Calculated properties

According to r²SCAN, L12 NbZn3 [#221] has a formation energy from the elements of -0.2 eV atom⁻¹. According to r2SCAN, of the electrons alone, at long wavelengths, Mg2NF [Pmma] has a refraction index of 1.890 and a birefringence Δn of 0.022. At the r²SCAN level, tetragonal PrCu2Si2 [#139] shows an incompressibility of 118 GPa. According to r²SCAN, Rh6PbSbAs3 [P-6m2] has a total magnetic moment per atom of 0.0 μB/atom.